{"compound": "La5AsTe4", "space_group": "I4/mmm", "method": "r²SCAN", "plasma frequency along the a axis [eV]": 4.2, "ħω_p,c [eV]": 3.1}
{"compound": "Y2BiSb", "space_group": "R-3m", "method": "PBEsol+SOC", "ħω_p [eV]": 2.7, "square root of the mean-square Fermi velocity [×10⁶ m/s]": 0.69, "ħω_ln [meV]": 14, "λ-weighted rms phonon frequency √⟨ω²⟩ [meV]": 16, "λ⟨ω²⟩ [meV²]": 33, "energy below which phonons contribute 50% of the EPC constant λ [meV]": 19}
{"compound": "Pd3Tl2S2", "space_group": "R-3m", "method": "PBEsol+SOC", "plasma frequency along the a axis [eV]": 2.6, "ħω_p,c [eV]": 2.6}
{"compound": "Y2RhIrAl", "space_group": "Imm2", "method": "r²SCAN", "ħω_p [eV]": 3.5, "square root of the mean-square Fermi velocity [×10⁶ m/s]": 0.44, "ħω_ln [meV]": 13, "λ-weighted rms phonon frequency √⟨ω²⟩ [meV]": 16, "λ⟨ω²⟩ [meV²]": 140, "energy below which phonons contribute 50% of the EPC constant λ [meV]": 13}
{"compound": "KAu5", "space_group": "P6/mmm", "method": "r²SCAN", "plasma frequency along the a axis [eV]": 4.9, "ħω_p,c [eV]": 6.8}
{"compound": "Zr3As", "space_group": "P42/n", "method": "GGA-PBEsol", "plasma frequency along the a axis [eV]": 1.5, "ħω_p,c [eV]": 1.7}
{"compound": "InTi4N3", "space_group": "P63/mmc", "method": "r²SCAN", "ħω_p [eV]": 1.7, "square root of the mean-square Fermi velocity [×10⁶ m/s]": 0.24, "N(E_F) for both spins [per eV per atom]": 0.21, "λ": 0.20, "electron–phonon transport coupling constant λ_tr": 0.21, "phonon energy at which the cumulative transport electron-phonon coupling reaches half its total [meV]": 32}
{"compound": "Sc2InS", "space_group": "R3m", "method": "r²SCAN", "plasma frequency along the a axis [eV]": 3.9, "ħω_p,c [eV]": 2.3}
{"compound": "Ni5Al3", "space_group": "Cmmm", "method": "r²SCAN", "plasma frequency along the a axis [eV]": 4.6, "b-axis plasma energy [eV]": 3.4, "ħω_p,c [eV]": 4.3}
{"compound": "HfSn2", "space_group": "P6222", "method": "r²SCAN", "ħω_p [eV]": 4.7, "square root of the mean-square Fermi velocity [×10⁶ m/s]": 0.70, "ħω_ln [meV]": 12, "λ-weighted rms phonon frequency √⟨ω²⟩ [meV]": 14, "λ⟨ω²⟩ [meV²]": 66, "energy below which phonons contribute 50% of the EPC constant λ [meV]": 12}
{"compound": "TiIrPtZn", "space_group": "I-4m2", "method": "r²SCAN", "ħω_p [eV]": 5.3, "square root of the mean-square Fermi velocity [×10⁶ m/s]": 0.69, "ħω_ln [meV]": 16, "λ-weighted rms phonon frequency √⟨ω²⟩ [meV]": 21, "λ⟨ω²⟩ [meV²]": 100, "energy below which phonons contribute 50% of the EPC constant λ [meV]": 16}
{"compound": "NiAs-type rhodium monotelluride", "method": "r²SCAN", "ħω_p [eV]": 5.7, "square root of the mean-square Fermi velocity [×10⁶ m/s]": 0.65, "ħω_ln [meV]": 12, "λ-weighted rms phonon frequency √⟨ω²⟩ [meV]": 13, "λ⟨ω²⟩ [meV²]": 110, "energy below which phonons contribute 50% of the EPC constant λ [meV]": 12}
{"compound": "Pt5SnP", "space_group": "P4/mmm", "method": "PBEsol+SOC", "ħω_p [eV]": 3.8, "square root of the mean-square Fermi velocity [×10⁶ m/s]": 0.50, "N(E_F) for both spins [per eV per atom]": 0.35, "λ": 0.44, "electron–phonon transport coupling constant λ_tr": 0.47, "phonon energy at which the cumulative transport electron-phonon coupling reaches half its total [meV]": 8.6}
{"compound": "Sr3Ag2In4", "space_group": "C2/m", "method": "r²SCAN", "ħω_p [eV]": 3.3, "square root of the mean-square Fermi velocity [×10⁶ m/s]": 0.52, "ħω_ln [meV]": 9.0, "λ-weighted rms phonon frequency √⟨ω²⟩ [meV]": 11, "λ⟨ω²⟩ [meV²]": 39, "energy below which phonons contribute 50% of the EPC constant λ [meV]": 9.3}
{"compound": "Sc2ZrN3", "space_group": "Immm", "method": "r²SCAN", "ħω_p [eV]": 5.6, "square root of the mean-square Fermi velocity [×10⁶ m/s]": 0.86, "N(E_F) for both spins [per eV per atom]": 0.19, "λ": 0.35, "electron–phonon transport coupling constant λ_tr": 0.42, "phonon energy at which the cumulative transport electron-phonon coupling reaches half its total [meV]": 56}
{"compound": "La2Au3GaAl4", "space_group": "P-4m2", "method": "r²SCAN", "ħω_p [eV]": 4.8, "square root of the mean-square Fermi velocity [×10⁶ m/s]": 0.72, "ħω_ln [meV]": 12, "λ-weighted rms phonon frequency √⟨ω²⟩ [meV]": 18, "λ⟨ω²⟩ [meV²]": 120, "energy below which phonons contribute 50% of the EPC constant λ [meV]": 11}
{"compound": "ThRuSi3", "space_group": "I4mm", "method": "r²SCAN", "plasma frequency along the a axis [eV]": 3.5, "ħω_p,c [eV]": 4.1}
{"compound": "Ta8Rh", "space_group": "I4/mmm", "method": "r²SCAN", "ħω_p [eV]": 5.1, "square root of the mean-square Fermi velocity [×10⁶ m/s]": 0.48, "ħω_ln [meV]": 14, "λ-weighted rms phonon frequency √⟨ω²⟩ [meV]": 16, "λ⟨ω²⟩ [meV²]": 130, "energy below which phonons contribute 50% of the EPC constant λ [meV]": 15}
{"compound": "Hf2Ge", "space_group": "I4/mcm", "method": "r²SCAN", "ħω_p [eV]": 3.8, "square root of the mean-square Fermi velocity [×10⁶ m/s]": 0.50, "N(E_F) for both spins [per eV per atom]": 0.42, "λ": 0.31, "electron–phonon transport coupling constant λ_tr": 0.33, "phonon energy at which the cumulative transport electron-phonon coupling reaches half its total [meV]": 14}
{"compound": "Pt4Si", "space_group": "P4/nmm", "method": "r²SCAN", "ħω_p [eV]": 5.5, "square root of the mean-square Fermi velocity [×10⁶ m/s]": 0.62, "N(E_F) for both spins [per eV per atom]": 0.46, "λ": 0.29, "electron–phonon transport coupling constant λ_tr": 0.30, "phonon energy at which the cumulative transport electron-phonon coupling reaches half its total [meV]": 12}
{"compound": "ZrSnTe", "space_group": "P4/nmm", "method": "PBEsol+SOC", "plasma frequency along the a axis [eV]": 2.5, "ħω_p,c [eV]": 0.86}
{"compound": "Zr2Pd2CuAgIn2", "space_group": "P-4m2", "method": "r²SCAN", "ħω_p [eV]": 3.7, "square root of the mean-square Fermi velocity [×10⁶ m/s]": 0.50, "ħω_ln [meV]": 9.7, "λ-weighted rms phonon frequency √⟨ω²⟩ [meV]": 12, "λ⟨ω²⟩ [meV²]": 55, "energy below which phonons contribute 50% of the EPC constant λ [meV]": 9.1}
{"compound": "Mn2CoIn", "space_group": "Imm2", "method": "GGA-PBEsol", "plasma frequency per spin channel [eV]": 1.2, "density of states at the Fermi level per spin [per eV per atom]": 0.24, "electron–phonon coupling constant λ for each spin channel": 0.26, "spin-resolved λ_tr (either spin channel)": 0.26}
{"compound": "YbAg2Si2", "space_group": "I4/mmm", "method": "r²SCAN", "ħω_p [eV]": 4.6, "square root of the mean-square Fermi velocity [×10⁶ m/s]": 0.61, "ħω_ln [meV]": 17, "λ-weighted rms phonon frequency √⟨ω²⟩ [meV]": 24, "λ⟨ω²⟩ [meV²]": 87, "energy below which phonons contribute 50% of the EPC constant λ [meV]": 14}
{"compound": "LaPtIn", "space_group": "P-62m", "method": "r²SCAN", "ħω_p [eV]": 3.2, "square root of the mean-square Fermi velocity [×10⁶ m/s]": 0.35, "ħω_ln [meV]": 9.8, "λ-weighted rms phonon frequency √⟨ω²⟩ [meV]": 11, "λ⟨ω²⟩ [meV²]": 75, "energy below which phonons contribute 50% of the EPC constant λ [meV]": 9.9}
{"compound": "Ba2Ga7Sn", "space_group": "P-4m2", "method": "PBEsol+SOC", "plasma frequency along the a axis [eV]": 5.9, "ħω_p,c [eV]": 2.6}
{"compound": "BaNi2Ge", "space_group": "Pmmn", "method": "r²SCAN", "plasma frequency along the a axis [eV]": 4.1, "b-axis plasma energy [eV]": 4.3, "ħω_p,c [eV]": 1.3}
{"compound": "Ni2Pd", "space_group": "I4/mmm", "method": "GGA-PBEsol", "majority-spin plasma energy [eV]": 5.0, "N(E_F) for majority spin [per eV per atom]": 0.18, "electron-phonon coupling strength in the majority-spin channel": 0.087, "λ_tr (majority spin)": 0.075, "minority-spin plasma energy [eV]": 4.4, "Fermi-level DOS of minority-spin electrons [per eV per atom]": 1.64}
{"compound": "Ni7Pt", "space_group": "Fm-3m", "method": "GGA-PBEsol", "majority-spin plasma energy [eV]": 4.2, "N(E_F) for majority spin [per eV per atom]": 0.17, "electron-phonon coupling strength in the majority-spin channel": 0.066, "λ_tr (majority spin)": 0.067, "minority-spin plasma energy [eV]": 4.3, "Fermi-level DOS of minority-spin electrons [per eV per atom]": 1.51}
{"compound": "Sr2Ca6Ir", "space_group": "Fm-3m", "method": "r²SCAN", "ħω_p [eV]": 2.5, "square root of the mean-square Fermi velocity [×10⁶ m/s]": 0.34, "N(E_F) for both spins [per eV per atom]": 0.86, "λ": 0.15, "electron–phonon transport coupling constant λ_tr": 0.14, "phonon energy at which the cumulative transport electron-phonon coupling reaches half its total [meV]": 8.6}
{"compound": "Li2IrIn", "space_group": "F-43m", "method": "PBEsol+SOC", "ħω_p [eV]": 5.7, "square root of the mean-square Fermi velocity [×10⁶ m/s]": 0.75, "ħω_ln [meV]": 11, "λ-weighted rms phonon frequency √⟨ω²⟩ [meV]": 22, "λ⟨ω²⟩ [meV²]": 130, "energy below which phonons contribute 50% of the EPC constant λ [meV]": 8.2}
{"compound": "Sm2Pd2In", "space_group": "P4/mbm", "method": "r²SCAN", "plasma frequency along the a axis [eV]": 3.6, "ħω_p,c [eV]": 4.1}